| Formula | Symmetry | System | experimental value | Functional | Computed Eg [eV] |
|---|---|---|---|---|---|
| InSbSe3 | No. 12 | - | InSbSe3 (α, orthorhombic): band gap 1.1 eV | DFT (LDA) | 0.00 |
| La2GeBr2 | R-3m | on the lattice of La2GeI2 | - | rev-vdW-DF2 | 0.52 |